Formula, Symmetry, System, Method, Result
rhombohedral AlBiO3, R3c, "biaxial ε∥ = +2.4%, (11-20) plane", DFT-PBEsol, "energy relative to the unstrained cell 10.03 meV/atom; mean in-plane stress, positive in tension 5.808 GPa"
CdHg5S2Se4, P1, +0.5% biaxial strain in the (001) plane, Stillinger-Weber (force field), "energy relative to the unstrained cell 0.399 meV/atom; mean in-plane stress, positive in tension 0.465 GPa"
wurtzite gallium mononitride, P6_3mc, "[11-20], [1-100] shear strain component = +2.25%", DFT-PBEsol, energy relative to the unstrained cell 1.942 meV/atom; shear stress 2.431 GPa
Mg2SiO4 (dimagnesium silicate), P-3m1, +1.2% [1-100] uniaxial strain, DFT-PBEsol, "energy relative to the unstrained cell 0.602 meV/atom; uniaxial stress, positive in tension 1.503 GPa"
alpha-silver gallate, R-3m, "[11-20], [0001] shear strain component = +1.5%", DFT-PBEsol, energy relative to the unstrained cell 0.138 meV/atom; shear stress 0.248 GPa
HgCd4SSe4, R3m, "biaxial ε∥ = +0.8%, (0001) plane", SOGGA, "energy relative to the unstrained cell 0.804 meV/atom; mean in-plane stress, positive in tension 0.696 GPa"
InBa5, P4/mmm, "biaxial ε∥ = +2.4%, (100) plane", MACE-MPA-0 (machine-learned potential), "energy relative to the unstrained cell 4.513 meV/atom; mean in-plane stress, positive in tension 0.538 GPa"
CrMo2W, F-43m, "(001)-plane biaxial strain: -2.25%, cell clamped out of plane", DFT (LDA), "energy relative to the unstrained cell 33.47 meV/atom; mean in-plane stress, positive in tension -18.00 GPa"
KSbS2, C2/c, +1.5% uniaxial strain along [010], DFT-r2SCAN, "energy relative to the unstrained cell 0.269 meV/atom; uniaxial stress, positive in tension 0.184 GPa"
Na3HF2, Immm, -0.8% uniaxial strain along [001], DFT (LDA), "energy relative to the unstrained cell 0.251 meV/atom; uniaxial stress, positive in tension -0.580 GPa"
Al2In3P2Sb3, R3m, "biaxial ε∥ = -3%, (0001) plane", DFT-PBEsol, "energy relative to the unstrained cell 19.23 meV/atom; mean in-plane stress, positive in tension -3.731 GPa"
Pd2Cl5F3, Cm, "biaxial ε∥ = -3.6%, (001) plane", DFT-PBEsol, "energy relative to the unstrained cell 11.44 meV/atom; mean in-plane stress, positive in tension -2.860 GPa"
Li2CdGeSe2Te2, Fmm2, "+2% biaxial strain in the (010) plane, other dimensions held", PET-OMat-S+D3(BJ) (machine-learned potential), "energy relative to the unstrained cell 4.755 meV/atom; mean in-plane stress, positive in tension 1.352 GPa"
Zn3Hg4Se2Te5, R3m, "biaxial ε∥ = +0.8%, (11-20) plane", Stillinger-Weber (force field), "energy relative to the unstrained cell 0.888 meV/atom; mean in-plane stress, positive in tension 0.590 GPa"
Mn2AlB2 MAB phase, Cmmm, "+2% uniaxial strain along [100], other dimensions held", PET-OMat-S (machine-learned potential), "energy relative to the unstrained cell 4.629 meV/atom; uniaxial stress, positive in tension 7.881 GPa"
zircon-type lutetium vanadate, I4_1/amd, +1.2% [001] uniaxial strain, DFT-r2SCAN, "energy relative to the unstrained cell 1.494 meV/atom; uniaxial stress, positive in tension 3.092 GPa"